{"compound": "Cu₃Zr", "space_group": "C2/m", "system": "neutral copper-on-zirconium antisite (16-fold site), copper-rich, 36 atoms/cell", "method": "HSE06", "remark": "doubtful: it includes the strain energy of another functional's geometry", "defect formation energy [eV]": -0.19}